Computed values

Calculations on the reaction W-O + H2O → W-OH + H-O of one molecule with one W-O bond in a-WO3 (averaged over 3 representative bonds) with r²SCAN+rVV10 (remark: this method missed its lab check on reaction energies; a learned potential made the glass; its cells are open ones, with large voids; the search is unsure in glasses with a metal; at some sites the attacked bond doesn't fully break) yield an energy of the product minus that of the free molecule plus the empty glass of -0.04 eV. Calculations on SiOC(CF3)(CHC(CF3)(O))* dissociation to Si* + hfac* on the (100) facet of iridium (hfac: hexafluoroacetylacetonate) with RPBE//rev-vdW-DF2 (remark: not checked against measurements) yield a reaction energy for separately adsorbed reactants and products of -0.25 eV. Calculations on the reaction Al(CH3CH(CH2)CH3)3F* + ZrF3* → Al(CH3CH(CH2)CH3)2F* + Zr(CH3CH(CH2)CH3)F3* on Al-terminated D023-ZrAl3(110) with rev-vdW-DF2 (remark: this method puts whole depositions too far uphill) yield a reaction energy for separately adsorbed reactants and products of -0.84 eV. Calculations on SiHCl3* → SiHCl2* + Cl* on F-precovered, Si-terminated tetragonal MoSi2(112) (14.5 F/nm²) (surface cell area 1.24 nm²) with rev-vdW-DF2 (remark: not checked against measurements; the surface itself rearranges; the layer rearranges into a higher form than its reference, and a lower one may exist; an adsorbed state may be short-lived; the layer has a lower arrangement that the search missed; may include a further rebuilding of the surface) yield a reaction energy for separately adsorbed reactants and products of 0.70 eV. Calculations on the reaction CHOH* → COH* + H* on Al-terminated Ni2Al3(10-11) with RPBE//rev-vdW-DF2 (remark: not checked against measurements) yield a reaction energy for separately adsorbed reactants and products of 0.08 eV. Calculations on the reaction SiI2N(CH3)2* → SiIN(CH3)2* + I* on Si/Ti-terminated Ti5Si3(0001) with optB88-vdW//rev-vdW-DF2 (remark: not checked against measurements; the program warned about an electronic state) yield a reaction energy for separately adsorbed reactants and products of -1.30 eV. With RPBE//rev-vdW-DF2, we obtain for the surface reaction CHCHCCHCH_ads → CHCHCCHC_ads + H_ads on single-crystal Rh(100) (remark: not checked against measurements) a reaction energy for separately adsorbed reactants and products of 0.43 eV. Calculations on the reaction Si-O + CH3OH → Si-OCH3 + H-O of one molecule with one Si-O bond in phosphosilicate glass with one P to eight Si (modelled as Si32P4O74) (at one 1.61 Å bond picked as typical, with the attacked Si bonded to 4 O, and the leaving O to 2 Si at an angle of 162° to the bond) with r²SCAN on r²SCAN+rVV10 geometries (remark: the same calculation in r2SCAN+rVV10 missed its lab check on reaction energies; the glass is a bond-switching model) yield an energy of the product minus that of the free molecule plus the empty glass of 0.97 eV. With r²SCAN+rVV10//rev-vdW-DF2, we obtain for CH2C(CH)O* → CH2C(C)O* + H* on Al/Ru-terminated RuAl(110) (remark: not checked against measurements; the slab's lower magnetic state isn't used) a reaction energy for separately adsorbed reactants and products of -0.09 eV. Calculations on Hf(NH)I3* → HfNI3* + H* on Hf/N-terminated HfN(100) with RPBE//rev-vdW-DF2 (remark: this method puts whole depositions too far uphill) yield a reaction energy for separately adsorbed reactants and products of 0.23 eV. Calculations on the reaction N2H4* → NH2NH* + H* on Ru(0001) precovered with 1.3 DMPD per nm² (1.59 nm² cell, dmpd: 2,4-dimethylpentadienyl) with rev-vdW-DF2 (remark: not checked against measurements) yield a reaction energy for separately adsorbed reactants and products of -0.71 eV. With rev-vdW-DF2, we obtain for the reaction Al(C2H5)2* + NiCl2* → Al(C2H5)2Cl* + NiCl* on Al-terminated NiAl(100) (remark: this method puts whole depositions too far uphill) a reaction energy for separately adsorbed reactants and products of 0.10 eV. With RPBE//rev-vdW-DF2, we obtain for the reaction cyclo[C(CH3)(NCH3)N(CH3)SiH]* → SiHN(C(CH3)(NCH3))(CH3)* on Ni/Si-terminated NiSi(010) (axes b < a < c) (remark: not checked against measurements) a reaction energy for separately adsorbed reactants and products of -0.50 eV. With rev-vdW-DF2//r²SCAN+rVV10, we obtain for the etch step F2(g) → F (on the site's neighbour Si) + F (on the site's neighbour Si), with the surface's Si-Si and As-Si parted (the first reaction of F2 near the Si-Si back bond of (*Si)2(*SiH)SiH; doped with As; As in place of a subsurface Si, two bonds from the site) on (100) silicon with a 2×1 dimer reconstruction and every dimer atom singly H-terminated (1.18 nm² surface cell) (remark: not checked against measurements; a state is metallic, and so sensitive to the k-mesh; for very heavy doping, and the dopant's effect is uncertain by about 0.1 eV) a reaction energy ΔEr (product relative to isolated reactants) of -6.79 eV. Calculations on the reaction SiH2(NEt2)2 → SiH2(NEt2)* + NEt2* (dissociative adsorption) on bare β-Si3N4(0001) (1.50 nm² cell) with rev-vdW-DF2//r²SCAN+rVV10 (remark: not checked against measurements) yield a ΔE from the isolated reactants to the product at the lowest-energy site found of -4.46 eV. With RPBE//rev-vdW-DF2, we obtain for on-surface decomposition of Mo(N(CH3)2)4* to Mo(N(CH3)2)3* and N(CH3)2* on Mo(321) with an C coverage of 7.2 per nm² (surface cell area 1.67 nm²) (remark: this method puts whole depositions too far uphill; the surface itself rearranges; an adsorbed state may be short-lived) a reaction energy for separately adsorbed reactants and products of -2.93 eV. Calculations on the reaction CH3C(CH2)CH2* → tmm* + H* on Al/Cu-terminated η2-CuAl(001) (axes b < c < a) (tmm: trimethylenemethane) with RPBE//rev-vdW-DF2 (remark: not checked against measurements) yield a reaction energy for separately adsorbed reactants and products of -0.14 eV. With r²SCAN+rVV10, we obtain for the reaction In-O + HBr → In-Br + H-O of one molecule with one In-O bond in a-InGaZnO4 (averaged over 3 representative bonds) (remark: this method missed its lab check on reaction energies; a learned potential made the glass; the search is unsure in glasses with a metal; at some sites the attacked bond doesn't fully break) an energy of the product minus that of the free molecule plus the empty glass of 1.56 eV. With RPBE//rev-vdW-DF2, we obtain for the reaction Me-amd* → CH3NC(CH3)NCH2* + H* on Sc/Si-terminated ScSi(010) (axes c < a < b) (Me-amd: N,N'-dimethylacetamidinate) (remark: not checked against measurements) a reaction energy for separately adsorbed reactants and products of 0.57 eV. Calculations on the reaction dmap* → CH3N(CH3)CH2C(CH3)O* + H* on Al/Cu-terminated θ-CuAl2(101) (dmap: 1-dimethylamino-2-propoxide) with r²SCAN+rVV10//rev-vdW-DF2 (remark: not checked against measurements) yield a reaction energy for separately adsorbed reactants and products of 0.46 eV. Calculations on the reaction Ga(C2H5)3(g) + NH2* → NH(Ga(C2H5)2)* + C2H6(g) (exchange with a surface group; the two bonds swap partners) at a surface In atom on otherwise bare InN(10-10) (H adsorbed on a neighbouring N atom, 1.61 nm² slab cell) with r²SCAN+rVV10 (remark: not checked against measurements; other bonds change too; the surface rearranged as it relaxed) yield a reaction energy from separated reactants to separated products of 0.01 eV, a reaction energy excluding product desorption (separated reactants to adsorbed products) of -0.44 eV and an energy cost of desorbing the gaseous product from the surface of 0.45 eV. With rev-vdW-DF2, we obtain for the dissociation SiH2I2* → SiHI2* + H* on the mixed Ru/Si-terminated RuSi(110) surface (CsCl structure) precovered with 3.1 PF3 per nm² (surface cell area 0.97 nm²) (remark: not checked against measurements; it may split as it lands) a reaction energy for separately adsorbed reactants and products of -0.90 eV. Calculations on the etch step CCl4(g) → CCl3 (on 3 Ni) + Cl (on 3 Ni), where the CCl3 is held only through its Cl, with no bond from its C to the surface (CCl4 breaking its C-Cl bond) on bare Ni(111) (0.83 nm² cell) with r²SCAN+rVV10 (remark: not checked against measurements; a far lower form of the product probably exists) yield a ΔE from the separated reactants to the product of -2.61 eV. Calculations on the reaction B-O + HCl → B-Cl + H-O of one molecule with one B-O bond in BSG oxide with a 4:15 B-to-Si atomic ratio (simulation cell Si30B8O72) (averaged over 3 representative bonds) with PBE0-D3(BJ) on r²SCAN+rVV10 geometries (remark: the same calculation in r2SCAN+rVV10 missed its lab check on reaction energies; the glass is a bond-switching model; at some sites the attacked bond doesn't fully break) yield an energy of the product minus that of the free molecule plus the empty glass of 0.57 eV. With HSE06-D3(BJ)//r²SCAN+rVV10, we obtain for the ligand transfer F* + Si(CH3)4 → CH3* + SiF(CH3)3, which hands CH3 to the added Ga atom (originally bonded to 6 F) on (01-12) surface of GaF3 with one extra GaF3 unit (2.01 nm² surface cell) (remark: not checked against measurements; a surface atom is also pulled from its site; the product has a lower form) a reaction energy from the separated reactants to the separated products of -0.89 eV and a desorption energy of the gaseous reaction product of 1.28 eV. Calculations on the surface reaction CH3N_ads → CH3_ads + N_ads on single-crystal Pt(111) with optB88-vdW//rev-vdW-DF2 (remark: not checked against measurements) yield a reaction energy for separately adsorbed reactants and products of 0.42 eV. With rev-vdW-DF2//r²SCAN+rVV10, we obtain for the etch step (*O)2SiF2 + HF(g) → (*O)SiF3 + *OH (HF breaking the Si-O back bond, with a neighbouring group of the surface as the proton's relay; once the site has reacted with 1 HF) on amorphous SiO2 terminated with free OH groups at 1.4 per nm² (Si site, starting coordination 2 F (1.58, 1.58 Å) + 2 O (1.59, 1.61 Å), rupture of the 1.61 Å bond, lateral cell area 1.45 nm²) (remark: not checked against measurements; one patch of a glass that a learned potential made; one site of one small amorphous model; other bonds change too; the surface is metastable, as it has a lower form) a reaction energy ΔEr (product relative to isolated reactants) of -0.84 eV. Calculations on the reaction Co(CH3N(CH3)CH2CHN(CH3)CH3)* → Co* + CH3N(CH3)CH2CHN(CH3)CH3* on Co/Si-terminated CoSi2(110) with optB88-vdW//rev-vdW-DF2 (remark: this method puts whole depositions too far uphill) yield a reaction energy for separately adsorbed reactants and products of -0.55 eV. Calculations on the reaction Si-N + H2 → Si-H + H-N of one molecule with one Si-N bond in a-Si4O5N2 (for one typical Si–N bond of length 1.74 Å, Si bound to 2 O and 2 N, departing N bound to 3 Si, Si–N–Si angles of 115° and 126° to this bond) with r²SCAN on r²SCAN+rVV10 geometries (remark: the same calculation in r2SCAN+rVV10 missed its lab check on reaction energies; a learned potential made the glass) yield an energy of the product minus that of the free molecule plus the empty glass of 0.95 eV. Calculations on the reaction SiHCl* → SiCl* + H* (decomposition of an adsorbed fragment; the group's H moves to a surface Ge atom that is bonded to its site) bridging neighbouring atoms of two dimers in one row (Si and Si) on otherwise clean Si0.5Ge0.5(001)(2×1) of an unrelaxed epilayer lattice-locked to silicon, −2.0% biaxial strain (2.36 nm² surface cell) with r²SCAN+rVV10 (remark: not checked against measurements; one random arrangement of the alloy; the reference surface relaxed to a lower form) yield a reaction energy (ΔE_rxn) of 0.24 eV and a reaction energy for forming the product at the most favourable site found of -0.13 eV. Calculations on the dissociation of adsorbed SiF2I2 into adsorbed SiF2I and adsorbed I on the Si-terminated (021) surface of ZrSi2 (c < a < b setting) with rev-vdW-DF2 (remark: not checked against measurements) yield a reaction energy for separately adsorbed reactants and products of -1.72 eV. Calculations on the reaction Ge-Se + HCl → Ge-Cl + H-Se of one molecule with one Ge-Se bond in a-GeSe2 (single 2.5 Å bond picked for low TS energy, attacked Ge 3-fold coordinated by Se, leaving Se 2-fold coordinated by Ge, bond angle at that Se 93°) with r²SCAN on r²SCAN+rVV10 geometries (remark: the same calculation in r2SCAN+rVV10 missed its lab check on reaction energies; a learned potential made the glass) yield an energy of the product minus that of the free molecule plus the empty glass of 0.23 eV.